First-principles data

According to HSE06 on r2SCAN geometries, a Zn atom (neighbours O at 1.94, 2.00 and 2.00 Å; H at 1.61 Å; nearest metal Ga at 2.81 Å; 1.61 Å from the defect) at an O vacancy holding one H (charge -1; as H on metal; the missing O was bonded to 1 In, 1 Ga and 1 Zn; nearest metals In at 1.6 Å, Ga at 1.7 Å, Zn at 2.5 Å, Zn at 2.7 Å and Ga at 3.7 Å) in amorphous InGaZnO4 (remark: such values missed their lab check; a learned potential made the glass; metals trap two of the electrons, and in HSE06 such forms are almost never as stable as charge +1) has a nuclear quadrupole coupling constant C_Q of ⁶⁷Zn of 17.9 MHz and an EFG tensor asymmetry of 0.72.